First-principles data

* hexagonal ZnMgGeSb2 (P-6m2): DFT (LDA) V/N 25.6 A^3/atom